Simulation summary

Task: estimate the r2SCAN+rVV10 result for a surface Ru atom (bonded to H, 6 Al and 4 Ru, and to C of the adsorbate; 0.1 Å above the adsorbate-free surface's top heavy atom) beside intact adsorbed HCHO on clean (110) surface of RuAl (adsorbed at a surface density of 1.00 × 10¹⁴ per cm²).
Answer: bonded Ru–H distance 1.78 angstrom, smallest bond length d(Ru–Al) 2.50 angstrom, longest Ru-Al bond distance 2.76 angstrom, d_min(Ru–Ru) 2.85 angstrom, d_max(Ru–Ru) 3.05 angstrom and Ru–C bond length to the adsorbate 2.15 angstrom

Q: What does r2SCAN+rVV10 give for a surface Ru atom (bonded to H and 9 Ru; level with the adsorbate-free surface's top heavy atom; one of 2 alike) beside the adsorbed product of the step RuCp2 → C10H9Ru* + H* (RuCp2 dissociates at a C-H bond of a ring) on clean Ru(0001) surface (adsorbed at a surface density of 0.99 × 10¹⁴ per cm²) (remark: the product may have lower forms)?
A: The bonded Ru–H distance is 1.90 angstrom, the d_min(Ru–Ru) is 2.58 angstrom and the d_max(Ru–Ru) is 2.73 angstrom.